1. rhombohedral Cs3Tl3SrI8 (No. 166): r2SCAN+rVV10 d_NN(Sr–I) 3.30 Å, d_NN(Tl–I) 3.50 Å, d_NN(Cs–I) 3.78 Å
2. monoclinic Mo2CoNi6 (No. 12): r²SCAN d_NN(Mo–Ni) 2.49 Å, d_NN(Co–Ni) 2.51 Å, d_NN(Mo–Co) 2.51 Å, NN Ni–Ni separation 2.51 Å
3. Sr2YRhO6 (P21/c): r²SCAN d_NN(Rh–O) 1.95 Å, d_NN(Y–O) 2.21 Å, d_NN(Sr–O) 2.54 Å
4. monoclinic Li5PaSe5 (No. 12): r²SCAN d_NN(Li–Se) 2.56 Å, d_NN(Pa–Se) 2.73 Å
5. Mg2Zr2Pt3 (R3m): r²SCAN d_NN(Zr–Pt) 2.71 Å, d_NN(Mg–Pt) 2.75 Å
6. monoclinic Ca2MgMnSe4 (No. 10): r²SCAN d_NN(Mg–Se) 2.77 Å, d_NN(Mn–Se) 2.77 Å, d_NN(Ca–Se) 2.93 Å
7. cubic HoIr (No. 221): r²SCAN d_NN(Ho–Ir) 2.93 Å
8. monoclinic Y2IrZn (No. 11): r²SCAN d_NN(Ir–Zn) 2.67 Å, d_NN(Y–Ir) 2.93 Å, d_NN(Y–Zn) 2.94 Å
9. tetragonal Zr5Ti4Ir4 (No. 87): r²SCAN d_NN(Ti–Ir) 2.56 Å, d_NN(Zr–Ir) 2.70 Å
10. monoclinic WMo3 (No. 10): r²SCAN NN Mo–Mo separation 2.73 Å, d_NN(W–Mo) 2.73 Å
11. triclinic Pu(HSO4)2(SO4) (No. 2): r2SCAN+U d_NN(H–O) 0.98 Å, d_NN(S–O) 1.45 Å, d_NN(Pu–O) 2.28 Å
12. monoclinic Ti2NiPdSn2 (No. 6): r²SCAN d_NN(Ti–Ni) 2.51 Å, d_NN(Ni–Sn) 2.55 Å, d_NN(Ti–Pd) 2.62 Å